Computed values

gaseous BHCl⁻, singlet, anion of: chlorohydridoboron by ωB97X-D3(BJ) => zero-point energy E_ZP 0.233 eV
gas-phase reaction TiCp(NMe2)3 → TiCpH(NMe2)2 + MeN=CH2 by transition-state theory on CCSD(T)//PBE0-D3(BJ) (remark: not checked against measurements) => log10 k∞ (s⁻¹) at 200 °C -11.3, log10 k∞ (s⁻¹) at 300 °C -7.1, log10 k∞ (s⁻¹) at 400 °C -4.2
substitutional N at the O site in low-density amorphous InGaZnO4 (ρ = 5.53 g/cm³), nearest neighbors of the original O atom: Zn (2.07 Å), In (2.09 Å), In (2.15 Å), Zn (2.17 Å) by DFT-r2SCAN (remark: a learned potential made the glass; not checked against measurements, and a related check on crystals missed; one site in one model) => O-vacancy filling reaction energy vs. ½N2 (q_empty = 0, q_filled = -1, E_F at CBM, favorable below zero) 0.84 eV, O-vacancy filling reaction energy vs. ½N2 (q_empty = +2, q_filled = -1, E_F at CBM, favorable below zero) 1.12 eV
third intermediate in the aqueous cleavage of the Si-O bond of Si(OSiH3)2(OH)-OSiH3 (a cluster model of SiO2) by H3PO4 with H3O⁺, 3 further explicit waters, etchant at 1 mol/L, its parts already together, associative path; at this point: adduct by B3LYP-D4/C-PCM => Si–O distance to the leaving group 1.999 Å
amorphous SiO2 with 4.1×10¹⁴ OH/cm², MoO2Cl2 adsorbed on a full inhibitor layer of butylphosphonic acid (bound by BuPO3H2 + OH* → PC4H10O3* + H2O; 3.4 per nm²), less one molecule per cell,, surface cell area 1.45 nm² by transition-state theory on rev-vdW-DF2//r2SCAN+rVV10 (remark: not checked against measurements; one patch of a glass that a learned potential made; the slab has a lower form; with estimated vibrations) => activation energy for molecular desorption from the Arrhenius equation at 400 °C 0.94 eV, log10(k_des/s⁻¹) for molecular desorption at 250 °C 8.2, log10(k_des/s⁻¹) for molecular desorption at 400 °C 10.2, log10(k_des/s⁻¹) for molecular desorption at 550 °C 11.5
amorphous In-Ga-Zn oxide (In:Ga:Zn = 2:1:1), In atom (bonded to 6 O at 2.07 to 2.63 Å), defect-free, quenched sample 5 by DFT-r2SCAN (remark: such values missed their lab check, which had only other elements; a learned potential made the glass) => ¹¹⁵In quadrupolar coupling constant C_Q -226 MHz, EFG asymmetry parameter η 0.53
HfO2 in non-crystalline form, reaction Hf-O + H2 → Hf-H + H-O of one molecule with one Hf-O bond, attack at the Hf of one HfO5 unit, on a typical 2 Å bond whose leaving O is shared by 4 Hf at 102°, 108° and 123° to it by r2SCAN+rVV10 (remark: a learned potential made the glass; other bonds change too; the attacked bond doesn't fully break) => zero-point contribution to the energy of reaction (referenced to the isolated molecule and pristine glass) 0.29 eV
alpha-AlF3 in R-3c, ruthenium at an interstitial site (Ru_i), at the chemical-potential limit giving the lowest formation energy, Δμ(Ru) = 0 eV (elemental reference) by r2SCAN with HSE06 band edges (remark: a lower state may be missing; an unsure finite-size correction; the guest may have taken a host atom's site; not checked against measurements) => defect formation energy of the +4 charge state for E_F at the valence band edge -7.97 eV, defect formation energy of the +3 charge state for E_F at the valence band edge -7.10 eV
[Ni(NO2)(H2O)4]⁺(aq), distorted octahedral, triplet, ligand bound by 2 O; ligand, in any protonation state: nitrite by B3LYP-D4/C-PCM with no outer waters => Ni-O(ligand) coordination bond length 2.136 Å, shortest nickel–water bond length 2.065 Å, longest Ni–O(H2O) bond 2.081 Å
gas-phase dissociative ionization e⁻ + Ir(MeCp)(C2H4)2 → Ir(MeCp)(C2H4)⁺ + C2H4 + 2 e⁻ by PBE0-D3(BJ)//ωB97X-D3(BJ) (remark: not checked against measurements) => thermochemical threshold at 0 K 8.82 eV
gas-phase reaction ReEt(CO)5 → ReEt(CO)4 + CO by ωB97M-V//PBE0-D3(BJ) (remark: not checked against measurements) => enthalpy of bond dissociation at 298 K 111.5 kJ mol⁻¹, Gibbs energy change on reaction at 298 K and 1 bar 71 kJ mol⁻¹, Gibbs energy change on reaction at 500 K and 1 bar 42 kJ mol⁻¹, Gibbs energy change on reaction at 700 K and 1 bar 13 kJ mol⁻¹
bimolecular gas-phase exchange SiF4 + Zn(C2H5)2 → SiF3CH2CH3 + Zn(C2H5)F by ωB97X-D3(BJ) => Si–F interatomic distance for the bond that reacts in the first reactant 1.57 Å, Si–F Mayer bond order in the first reactant (reacting bond) 1.20, Hirshfeld charge of Si in the first reactant 0.69 e, bond distance d(Zn–C) (reactant 2, reacting bond) 1.96 Å, Mayer bond order of the second reactant's reacting zinc–carbon bond 0.97, Hirshfeld (stockholder) charge of zinc in the second reactant 0.48 e
[Hf(C3H2O4)(OH)3(H2O)]− in water, distorted octahedral, singlet, ligand bound by 2 carboxyl O; ligand, in any protonation state: malonate by ωB97M-V/SMD//B3LYP-D4 with no outer waters => HOMO energy -9.946 eV, LUMO eigenvalue (state may have diffuse character) 0.718 eV, ΔE_solv (continuum model) -344.4 kJ mol⁻¹, molecular dipole moment referenced to the center of mass 12.82 D
Hf-substituted perovskite SrTiO3 (1 Hf on Ti sites per 4 formula units), stress-free, space group P1, pseudocubic axes a ≤ b ≤ c by DFT-PBEsol (remark: the same calculation in PBEsol on the r2SCAN+rVV10 structure missed its lab check) => ε_∞,aa 5.58, ε_∞ (E ∥ b) 5.58, ε_∞ (E ∥ c) 5.44
gas-phase dissociative electron attachment e⁻ + Mo(iPrCp)2H2 → Mo(iPrCp)H2⁻ + iPrCp by B2GP-PLYP-D3(BJ)//ωB97X-D3(BJ) (remark: not checked against measurements; the double hybrid and the other functionals disagree; a ground state's spin is unsure) => thermochemical threshold at 0 K 4.53 eV
elementary step Al(CH3)3F* + * → Al(CH3)2F* + CH3* on Mo(321) by RPBE//rev-vdW-DF2 (remark: this method puts whole depositions too far uphill; a bond is so stretched that an adsorbate may be little more than its pieces) => reaction energy relative to isolated adsorbed species, without coadsorbate interactions -1.25 eV
H-covered Si(001)-2×1, with one C atom just under the site, reaction GeH4(g) + H* → GeH3* + H2(g) (exchange with a surface group; the molecule's Ge atom gives one of its own H atoms to the leaving group, and takes the surface's) at a surface Si atom, 2.36 nm² supercell by HSE06-D3(BJ)//r2SCAN+rVV10 (remark: not checked against measurements) => adsorption energy before reaction (negative if bound) -0.31 eV, energy of the separated products relative to the separated reactants -0.37 eV, energy change from separated reactants to products still adsorbed on the surface -0.43 eV, desorption energy of the volatile product 0.06 eV
Ru(CH2CHCHCH2)(PhEt) adsorbed on Ru(0001) precovered with 1.3 PhEt per nm², 1.59 nm² cell, PhEt: ethylbenzene by rev-vdW-DF2 => q_ads (Bader) -0.61 e, adsorbate-induced work function change -0.35 eV, highest harmonic vibrational frequency of the adsorbate 3096 cm⁻¹
the reaction RhCp(CO)2* + H* → Rh(CO)2* + CpH* on Rh(111) by harmonic transition-state theory on RPBE//rev-vdW-DF2 (remark: the path may rise further; only an estimate, as no saddle converged) => base-10 logarithm of the per-site forward rate constant in s⁻¹ at 200 °C and unit coverages 5.4, base-10 logarithm of the per-site forward rate constant in s⁻¹ at 300 °C and unit coverages 6.5, base-10 logarithm of the per-site forward rate constant in s⁻¹ at 400 °C and unit coverages 7.4, log10 k_b (s⁻¹ per site, unit coverages) at 300 °C 10.8
the reaction SiCl2I* → SiClI* + Cl* on Mo/Si-terminated tetragonal MoSi2(110) by harmonic transition-state theory on RPBE//rev-vdW-DF2 => 200 °C forward rate constant, log10(k/s⁻¹) 11.8, 300 °C forward rate constant, log10(k/s⁻¹) 11.9, 400 °C forward rate constant, log10(k/s⁻¹) 12.0, log10 k_b (s⁻¹ per site, unit coverages) at 300 °C 11.2
H3PO4-facilitated splitting of the Si–N linkage of Si(NH2)3-NHSiH3 (a molecular model of silicon nitride) by water in aqueous media, with 3 extra explicit solvent waters and 1 molar etchant, a second alternative (associative) to the lowest-lying pathway found by LC-ωPBE-D3(BJ)/SMD//B3LYP-D4 (remark: this method missed its lab check; ωB97M-V's Si-N barriers are far below those from measured etch rates) => Gibbs free energy barrier at 25 °C (largest rise from the reactants or any preceding minimum) 84.8 kJ mol⁻¹
gas-phase ligand exchange WH2Cp2 + AlH3 → WH3Cp + AlH2Cp by transition-state theory with Eckart tunneling on ωB97M-V//ωB97X-D3(BJ) (remark: not checked against measurements; in ωB97M-V at 300 °C it's limited by the products' separation, so only an upper bound; a ground state's spin is unsure; one step's saddle wasn't found in DFT; needs a change of spin, so may be far slower; strong spin-orbit coupling is left out) => log10 P_rxn (per collision, singlet channel, T = 100 °C, high-pressure limit) -29.0, log10 P_rxn (per collision, singlet channel, T = 200 °C, high-pressure limit) -21.9, log10 P_rxn (per collision, singlet channel, T = 300 °C, high-pressure limit) -17.3, log10 P_rxn (per collision, singlet channel, T = 400 °C, high-pressure limit) -14.0
additional H atom in a-Ir45Ta55, in one cell, at the highest saddle of the easiest endless path, with nearby atoms Ir 1.70, Ta 1.86, Ta 1.86 Å away, without zero-point energy by RPBE on rescaled r2SCAN geometries (remark: the same calculation in r2SCAN missed its lab check on diffusion barriers; for H in metallic glasses such barriers are mostly above the measured ones; a learned potential made the glass) => per-atom permeation barrier relative to gaseous H2 0.65 eV, activation energy for diffusion Q_d 0.84 eV
amorphous Si3N4 with 4.3 NH2 and 4.3 NH per nm², etch step (*N)2(*NH)SiF + H2O(g) → (*N)(*NH)SiF(OH) + *NH (H2O breaking the Si-N back bond (to *N)), at the Si that starts bonded to F at 1.61, N at 1.70, N at 1.78 and N at 1.82 Å, whose 1.82 Å bond breaks, 1.16 nm² cell by r2SCAN+rVV10 (remark: one patch of a glass that a learned potential made; one site of one small amorphous model; the surface is metastable, as it has a lower form) => Si-O distance at the transition state (a bond that the reaction forms) 2.21 Å, N-H distance at the transition state (a bond that the reaction forms) 2.41 Å, scissile O–H bond length in the transition structure 0.97 Å, scissile Si–N bond length in the transition structure 1.98 Å